First-principles data

We ran r2SCAN with hybrid band edges on Ga0.8Ta0.2O1.7/InAs (remark: a learned potential made the glass; this method failed its lab check) and found that its conduction band discontinuity (barrier for electrons) is 2.05 eV and its valence band discontinuity (barrier for holes) is 3.192 eV.
When ScAg on Ge(001) is calculated with r2SCAN with HSE06 band edges (remark: this method failed its lab check), the Schottky barrier Φ_n is 0.25 eV and the Schottky barrier Φ_p is 0.41 eV.
When the interface between PdTe2 and 4H-SiC (0001) is calculated with r2SCAN with HSE06 band edges (remark: this method failed its lab check), the Schottky barrier Φ_n is 1.18 eV and the Schottky barrier Φ_p is 1.96 eV.
We ran r2SCAN with HSE06 band edges on RuGa on 4H-SiC(0001) (remark: this method failed its lab check) and found that its Schottky barrier Φ_n is 1.65 eV and its Schottky barrier Φ_p is 1.48 eV.
We ran r2SCAN+rVV10 with HSE06 band edges on P63/mmc V2AlC(0001) on Pm-3m Rb3AuO(110) (remark: this method failed a lab check: a barrier's change between two metals on one substrate) and found that its Schottky barrier Φ_n is 0.62 eV and its Schottky barrier Φ_p is 0.35 eV.
When Zr2InN (0001)/ScVO4 (101) is calculated with r2SCAN+rVV10 with HSE06 band edges (remark: this method failed a lab check: a barrier's change between two metals on one substrate), the Schottky barrier Φ_n is 0.11 eV and the Schottky barrier Φ_p is 4.03 eV.
We ran r2SCAN with HSE06 band edges on the interface between Sc5Si3 and Si (111), with W segregated at the interface (remark: this method failed its lab check) and found that its Schottky barrier Φ_n is 0.30 eV and its Schottky barrier Φ_p is 0.82 eV.
We ran r2SCAN with HSE06 band edges on the interface between ScNi2Ga and CdZnTe2 (001) (remark: this method failed its lab check) and found that its Schottky barrier Φ_n is 0.25 eV and its Schottky barrier Φ_p is 1.23 eV.
When monolayer TiS3 in contact with Ti (10-10) is calculated with r2SCAN+rVV10 with HSE06 band edges (remark: the sheet didn't stay whole; this method failed a lab check: a barrier's change between two contacts, against spectra), the Schottky barrier Φ_n is -0.065 eV and the Schottky barrier Φ_p is 1.18 eV.
When the interface between MnSi and Si (110), with Al segregated at the interface is calculated with r2SCAN with HSE06 band edges (remark: this method failed its lab check), the Schottky barrier Φ_n is 0.46 eV and the Schottky barrier Φ_p is 0.66 eV.
When the interface between YRh2 and GaAs (110) is calculated with r2SCAN with HSE06 band edges (remark: this method failed its lab check), the Schottky barrier Φ_n is 0.52 eV and the Schottky barrier Φ_p is 0.71 eV.
We ran r2SCAN with hybrid band edges on Ti2Y2O7/Ge7Sn (remark: a learned potential made the glass; this method failed its lab check) and found that its conduction band discontinuity (barrier for electrons) is 2.305 eV and its valence band discontinuity (barrier for holes) is 2.897 eV.
When monolayer PtSe2 in contact with Re (0001) is calculated with r2SCAN+rVV10 with HSE06 band edges (remark: this method failed a lab check: a barrier's change between two contacts, against spectra), the Schottky barrier Φ_n is 1.023 eV and the Schottky barrier Φ_p is 0.718 eV.
When the interface between YSn3 and BeTe (110) is calculated with r2SCAN with HSE06 band edges (remark: this method failed its lab check), the Schottky barrier Φ_n is 1.53 eV and the Schottky barrier Φ_p is 0.88 eV.
When the interface between YAu and AlSb (110) is calculated with r2SCAN with HSE06 band edges (remark: this method failed its lab check), the Schottky barrier Φ_n is 0.62 eV and the Schottky barrier Φ_p is 0.95 eV.
When the interface between VIr and diamond (001) is calculated with r2SCAN with HSE06 band edges (remark: this method failed its lab check), the Schottky barrier Φ_n is 3.91 eV and the Schottky barrier Φ_p is 1.39 eV.
We ran r2SCAN with HSE06 band edges on the interface between VPt3 and β-Ga2O3 (010) (remark: this method failed its lab check) and found that its Schottky barrier Φ_n is 0.43 eV and its Schottky barrier Φ_p is 3.75 eV.
We ran r2SCAN+rVV10 with HSE06 band edges on δ-NbN (100)/AlInP2 (100) [zincblende (110)] (remark: this method failed a lab check: a barrier's change between two metals on one substrate) and found that its Schottky barrier Φ_n is 0.91 eV and its Schottky barrier Φ_p is 1.28 eV.
We ran r2SCAN+rVV10 with HSE06 band edges on Pm-3m RuAl(100) on P63mc InN(11-20) (remark: this method failed a lab check: a barrier's change between two metals on one substrate) and found that its Schottky barrier Φ_n is -0.89 eV and its Schottky barrier Φ_p is 1.57 eV.
We ran r2SCAN+rVV10 with HSE06 band edges on monolayer GaS in contact with TiSe2 (remark: this method failed a lab check: a barrier's change between two contacts, against spectra) and found that its Schottky barrier Φ_n is 1.845 eV and its Schottky barrier Φ_p is 1.43 eV.
When Sc0.9Hf0.1O1.55/Si is calculated with r2SCAN with hybrid band edges (remark: a learned potential made the glass; this method failed its lab check), the conduction band discontinuity (barrier for electrons) is 1.532 eV and the valence band discontinuity (barrier for holes) is 3.198 eV.
When Hf0.8Zr0.2O2/Si is calculated with r2SCAN with hybrid band edges, after melting in r2SCAN (remark: this method failed its lab check), the conduction band discontinuity (barrier for electrons) is 1.393 eV and the valence band discontinuity (barrier for holes) is 3.556 eV.
When P-62m TaN(10-10) on I-42d CuGaTe2(103) is calculated with r2SCAN+rVV10 with HSE06 band edges (remark: this method failed a lab check: a barrier's change between two metals on one substrate), the Schottky barrier Φ_n is 0.60 eV and the Schottky barrier Φ_p is 0.60 eV.
We ran r2SCAN with HSE06 band edges on the interface between ScGa3 and AlGaN2 (0001) (remark: this method failed its lab check) and found that its Schottky barrier Φ_n is 1.88 eV and its Schottky barrier Φ_p is 2.30 eV.
When the interface between ScPt3 and diamond (001) is calculated with r2SCAN with HSE06 band edges (remark: this method failed its lab check), the Schottky barrier Φ_n is 4.31 eV and the Schottky barrier Φ_p is 0.99 eV.
When the interface between V5Si3 and Ga2AsSb (110) is calculated with r2SCAN with HSE06 band edges (remark: this method failed its lab check), the Schottky barrier Φ_n is 0.02 eV and the Schottky barrier Φ_p is 0.39 eV.
When the interface between Nb3Os and β-Ga2O3 (001) is calculated with r2SCAN with HSE06 band edges (remark: this method failed its lab check), the Schottky barrier Φ_n is 0.05 eV and the Schottky barrier Φ_p is 4.13 eV.
When MnSb (10-10)/rhombohedral BaTiO3 (11-20) is calculated with r2SCAN+rVV10 with HSE06 band edges (remark: this method failed a lab check: a barrier's change between two metals on one substrate), the Schottky barrier Φ_n is 0.24 eV and the Schottky barrier Φ_p is 3.43 eV.
We ran r2SCAN with hybrid band edges on AlO1.29N0.14/InGaAs2 (remark: a learned potential made the glass; this method failed its lab check) and found that its conduction band discontinuity (barrier for electrons) is 2.822 eV and its valence band discontinuity (barrier for holes) is 3.137 eV.
When the interface between PdCu3 and AlN (0001) is calculated with r2SCAN with HSE06 band edges (remark: this method failed its lab check), the Schottky barrier Φ_n is 2.64 eV and the Schottky barrier Φ_p is 2.97 eV.
We ran r2SCAN+rVV10 with HSE06 band edges on Im-3m W(110) on P63/mmc WS2(0001) (remark: this method failed a lab check: a barrier's change between two metals on one substrate) and found that its Schottky barrier Φ_n is 0.60 eV and its Schottky barrier Φ_p is 0.90 eV.
When a Rh (001) coating on MgGa2O4 (001) (spinel type) is calculated with r2SCAN+rVV10 with HSE06 band edges, the Schottky barrier Φ_n is 2.05 eV.